DFT results

Y3As2Se (space group Immm, orthorhombic) was studied in r²SCAN, where its normalized first moment of the occupied Se 4p projected density of states about E_F equals -4.83 eV.
Within r²SCAN, Ag2SnAsS4 (space group P1, triclinic) is found to have a normalized first moment of the occupied As 4s projected density of states about E_F of -10.74 eV, a per-atom electron population of the occupied As(4p) states of 2.7, a per-atom electron population of the occupied S(3p) states of 4.6 and a normalized first moment of the occupied S 3p projected density of states about E_F of -3.42 eV.